Computed values

compound	system	functional	remark	result
amorphous InGaZnO4 (cooled at 270 K/ps)	O atom (bonded to 3 In and 1 Ga at 1.86 to 2.45 Å), defect-free, quenched sample 1	r²SCAN	such values missed their lab check; a learned potential made the glass	C_Q(¹⁷O) 3.20 MHz; quadrupolar asymmetry 0.52
surface reaction AlH(CH₃)₂Cl* + Ti(CH₃)Cl₂* ⟶ Ti(CH₃)₂Cl₂* + AlH(CH₃)Cl* on the Al-terminated Al₃Ti(110) slab	-	harmonic transition-state theory on RPBE//rev-vdW-DF2	-	log10 of the forward rate constant in s⁻¹ at 200 °C, per site at unit coverages 4.4; log10 of the forward rate constant in s⁻¹ at 300 °C, per site at unit coverages 5.8; log10 of the forward rate constant in s⁻¹ at 400 °C, per site at unit coverages 6.8; log10 of the backward rate constant in site⁻¹ s⁻¹ at 300 °C and unit coverages 3.2
CF2 adsorbed on Mo(110), with half a layer of O in threefold hollows (2×1)	coverage 0.89 per nm², intact	vdW-DF2	not checked against measurements	adsorbate binding energy Eb (more negative = stronger binding) -1.66 eV
A-type La₂O₃	missing oxygen atom (v_O), charge -2, spin 1, on the O site with 4 La at a mean 2.39 Å, about C3v symmetry, nucleus: La with 6 O at 2.37 to 2.85 Å, 3.75 Å from the atom with the most spin, mean of 3 alike	HSE	hardly checked against measurements for such a metal; the orbital term is left out, and may be large; the isotropic part lacks core polarization	¹³⁹La Fermi contact hyperfine coupling 27.1 MHz; axial component T of the ¹³⁹La A-tensor (A∥ = a_iso + 2T) -6.94 MHz